Within DFT-r2SCAN, Y2Mo4O15 in P21/c is found to have an elastic constant (C46) of -5.5 GPa.
Within DFT-r2SCAN, CaN₂ in C2/c is found to have an elastic constant (C11) of 133 GPa, an elastic constant (C12) of 49.4 GPa, an elastic constant (C13) of 42.3 GPa, an elastic constant (C22) of 126 GPa, an elastic constant (C23) of 62.1 GPa and an elastic constant (C33) of 126 GPa.
Within r²SCAN+rVV10, Sb₂OSeS in C2/m is found to have an elastic constant (C44) of 41.2 GPa, an elastic constant (C55) of 9.6 GPa, an elastic constant (C66) of 14.5 GPa, an elastic constant (C15) of -1.1 GPa, an elastic constant (C25) of -7.8 GPa and an elastic constant (C35) of -6.6 GPa.
Within r²SCAN+rVV10, SnGe₂S₆ in C2/c is found to have an elastic constant (C46) of 5.6 GPa.
Within DFT-r2SCAN, La₂Bi₂O₇ in P2₁ is found to have an elastic constant (C44) of 40.7 GPa, an elastic constant (C55) of 27.3 GPa, an elastic constant (C66) of 37.6 GPa, an elastic constant (C15) of -10.5 GPa, an elastic constant (C25) of -11.2 GPa and an elastic constant (C35) of 4.2 GPa.
Within DFT-r2SCAN, Pd₈ZnAs₂ in Cm is found to have an elastic constant (C11) of 219 GPa, an elastic constant (C12) of 131 GPa, an elastic constant (C13) of 137 GPa, an elastic constant (C22) of 226 GPa, an elastic constant (C23) of 150 GPa and an elastic constant (C33) of 172 GPa.
Within r²SCAN+rVV10, K₃GaS₃ in P2₁/c is found to have an elastic constant (C44) of 8.6 GPa, an elastic constant (C55) of 12.3 GPa, an elastic constant (C66) of 5.8 GPa, an elastic constant (C15) of 4.6 GPa, an elastic constant (C25) of -3.7 GPa and an elastic constant (C35) of 3.6 GPa.
Within r²SCAN+U, Ca₂CoTiO₆ in P2₁/c is found to have an elastic constant (C44) of 122 GPa, an elastic constant (C55) of 107 GPa, an elastic constant (C66) of 94.1 GPa, an elastic constant (C15) of 1.4 GPa, an elastic constant (C25) of -1.5 GPa and an elastic constant (C35) of 0.3 GPa.
Y₄RhIn₃ in P4/mmm was studied in DFT-r2SCAN, where its elastic constant (C11) equals 97.1 GPa, its elastic constant (C12) equals 51.8 GPa, its elastic constant (C13) equals 60.7 GPa, its elastic constant (C33) equals 88.7 GPa, its elastic constant (C44) equals 42.8 GPa and its elastic constant (C66) equals 37.8 GPa.
Within r²SCAN+U, FeRhF₆ in R3̄ is found to have an elastic constant (C11) of 80.7 GPa, an elastic constant (C12) of -2.2 GPa, an elastic constant (C13) of 39.8 GPa, an elastic constant (C33) of 110 GPa, an elastic constant (C44) of 62.9 GPa and an elastic constant (C14) of -29.5 GPa.
LaZnC in C2/m was studied in DFT-r2SCAN, where its elastic constant (C46) equals 2.2 GPa.
Within r²SCAN+rVV10, In₂Te₅(I) is found to have an elastic constant (C46) of -0.1 GPa.
Er₂FeSi₂ in C2/m was studied in DFT-r2SCAN, where its elastic constant (C44) equals 78.4 GPa, its elastic constant (C55) equals 63.8 GPa, its elastic constant (C66) equals 84.7 GPa, its elastic constant (C15) equals -11.0 GPa, its elastic constant (C25) equals 1.3 GPa and its elastic constant (C35) equals 1.4 GPa.
YAgZn₁₁ in C2/m was studied in DFT-r2SCAN, where its elastic constant (C11) equals 140 GPa, its elastic constant (C12) equals 68.9 GPa, its elastic constant (C13) equals 63.3 GPa, its elastic constant (C22) equals 154 GPa, its elastic constant (C23) equals 69.7 GPa and its elastic constant (C33) equals 161 GPa.
Sc₄GaPSe₂ in P2/m was studied in DFT-r2SCAN, where its elastic constant (C11) equals 146 GPa, its elastic constant (C12) equals 46.8 GPa, its elastic constant (C13) equals 53.0 GPa, its elastic constant (C22) equals 148 GPa, its elastic constant (C23) equals 57.9 GPa and its elastic constant (C33) equals 142 GPa.
Within r²SCAN+U+rVV10, V₂O₃F₃ in Cm is found to have an elastic constant (C44) of 15.0 GPa, an elastic constant (C55) of 96.7 GPa, an elastic constant (C66) of 15.8 GPa, an elastic constant (C15) of -20.1 GPa, an elastic constant (C25) of 2.3 GPa and an elastic constant (C35) of -6.4 GPa.
Within r²SCAN+rVV10, C₂₄H₂₂O₄ in P1̄ is found to have an elastic constant (C11) of 12.8 GPa, an elastic constant (C12) of 10.0 GPa, an elastic constant (C13) of 11.6 GPa, an elastic constant (C22) of 50.0 GPa, an elastic constant (C23) of 17.9 GPa and an elastic constant (C33) of 17.8 GPa.
Within DFT-r2SCAN, TaNb4B6 in Cmmm is found to have an elastic constant (C44) of 238 GPa, an elastic constant (C55) of 253 GPa and an elastic constant (C66) of 205 GPa.
Within r²SCAN+rVV10, PdBi2 in Fm-3m is found to have an elastic constant (C11) of 136 GPa, an elastic constant (C12) of 62.1 GPa and an elastic constant (C44) of 16.8 GPa.
Pa₂C₂S in C2/c was studied in DFT-r2SCAN, where its elastic constant (C11) equals 164 GPa, its elastic constant (C12) equals 78.9 GPa, its elastic constant (C13) equals 75.5 GPa, its elastic constant (C22) equals 222 GPa, its elastic constant (C23) equals 62.0 GPa and its elastic constant (C33) equals 252 GPa.
Within r²SCAN+rVV10, C₁₂H₁₂CoO₆ in P2₁/c is found to have an elastic constant (C46) of -6.7 GPa.
Within r²SCAN+rVV10, Ca₂Au₂Sb in Immm is found to have an elastic constant (C44) of 1.6 GPa, an elastic constant (C55) of 31.9 GPa and an elastic constant (C66) of 26.0 GPa.
Within DFT-r2SCAN, Sc₃Zn₄Si₂ in P6̄2m is found to have an elastic constant (C11) of 192 GPa, an elastic constant (C12) of 45.5 GPa, an elastic constant (C13) of 65.9 GPa, an elastic constant (C33) of 184 GPa and an elastic constant (C44) of 97.2 GPa.
Within DFT-r2SCAN, Mg2ZrAg in P4/mmm is found to have an elastic constant (C11) of 111 GPa, an elastic constant (C12) of 41.1 GPa, an elastic constant (C13) of 55.7 GPa, an elastic constant (C33) of 94.3 GPa, an elastic constant (C44) of 60.5 GPa and an elastic constant (C66) of 20.9 GPa.
Within DFT-r2SCAN, TiCoIrGe in I-4m2 is found to have an elastic constant (C11) of 298 GPa, an elastic constant (C12) of 226 GPa, an elastic constant (C13) of 170 GPa, an elastic constant (C33) of 368 GPa, an elastic constant (C44) of 79.3 GPa and an elastic constant (C66) of 175 GPa.
Within DFT-r2SCAN, Sc₂RhPdAl₄ in Amm2 is found to have an elastic constant (C11) of 150 GPa, an elastic constant (C12) of 102 GPa, an elastic constant (C13) of 78.9 GPa, an elastic constant (C22) of 191 GPa, an elastic constant (C23) of 79.1 GPa and an elastic constant (C33) of 178 GPa.
Zr₂Ru₄Ga₃ in C2/m was studied in DFT-r2SCAN, where its elastic constant (C11) equals 281 GPa, its elastic constant (C12) equals 145 GPa, its elastic constant (C13) equals 149 GPa, its elastic constant (C22) equals 289 GPa, its elastic constant (C23) equals 117 GPa and its elastic constant (C33) equals 308 GPa.
Within DFT-r2SCAN, Sr₃Ga₂Al₃ in P6₃/mmc is found to have an elastic constant (C11) of 91.2 GPa, an elastic constant (C12) of 20.3 GPa, an elastic constant (C13) of 25.3 GPa, an elastic constant (C33) of 84.2 GPa and an elastic constant (C44) of 29.6 GPa.
La2Pt2Bi in P4/mbm was studied in r²SCAN+rVV10, where its elastic constant (C11) equals 126 GPa, its elastic constant (C12) equals 70.8 GPa, its elastic constant (C13) equals 78.1 GPa, its elastic constant (C33) equals 117 GPa, its elastic constant (C44) equals 28.7 GPa and its elastic constant (C66) equals 36.8 GPa.
beta-ReO₂ was studied in DFT-r2SCAN, where its elastic constant (C11) equals 387 GPa, its elastic constant (C12) equals 271 GPa, its elastic constant (C13) equals 186 GPa, its elastic constant (C22) equals 473 GPa, its elastic constant (C23) equals 170 GPa and its elastic constant (C33) equals 529 GPa.
C₄H₈CuN₂O₆ in P2₁/c was studied in r²SCAN+rVV10, where its elastic constant (C44) equals 15.1 GPa, its elastic constant (C55) equals 5.0 GPa, its elastic constant (C66) equals 3.4 GPa, its elastic constant (C15) equals 3.9 GPa, its elastic constant (C25) equals 1.0 GPa and its elastic constant (C35) equals 4.9 GPa.
Within r²SCAN+rVV10, CsLiCeS3 in P21/m is found to have an elastic constant (C46) of 5.3 GPa.